First-principles data

Crystal  Case  Method  Remark  Result
the reaction NH3* + I* → NH2* + HI* on Si-terminated HfSi(210) (axes b < c < a)  -  rev-vdW-DF2  -  N-H distance in the transition state (breaking bond) 3.10 Å; H-I distance in the transition state (forming bond) 1.65 Å; magnitude of the transition state's imaginary frequency (rigid slab) 99 cm-1; net Bader charge on the adsorbate in the transition state -0.55 e; zero-point correction to the forward barrier -0.21 eV
the reaction N2H4* → NH2NH* + H* on Rh(211) precovered with 5.6 Cl per nm²  1.07 nm² cell  rev-vdW-DF2  the layer rearranges into a higher form than its reference, and a lower one may exist  N-H distance in the transition state (breaking bond) 1.66 Å; magnitude of the transition state's imaginary frequency (rigid slab) 644 cm-1; net Bader charge on the adsorbate in the transition state 0.06 e; zero-point correction to the forward barrier -0.25 eV
the reaction CH3NH2* → CH3NH* + H* on Al/Cu-terminated η2-CuAl(001) (axes b < c < a)  -  rev-vdW-DF2  -  N-H distance in the transition state (breaking bond) 1.57 Å; magnitude of the transition state's imaginary frequency (rigid slab) 1075 cm-1; net Bader charge on the adsorbate in the transition state -0.94 e; zero-point correction to the forward barrier -0.24 eV
the reaction NH3* → NH2* + H* on Si/Ti-terminated Ti5Si3(0001)  -  rev-vdW-DF2  the program warned about an electronic state  N-H distance in the transition state (breaking bond) 1.30 Å; magnitude of the transition state's imaginary frequency (rigid slab) 1051 cm-1; net Bader charge on the adsorbate in the transition state -0.41 e; zero-point correction to the forward barrier -0.20 eV
reaction Ti(NH3)CpCl* → Ti(NH2)CpCl* + H* on N/Ti-terminated TiN(100)  -  rev-vdW-DF2  -  N-H distance in the transition state (breaking bond) 1.34 Å; magnitude of the transition state's imaginary frequency (rigid slab) 1368 cm-1; net Bader charge on the adsorbate in the transition state 0.10 e; zero-point correction to the forward barrier -0.13 eV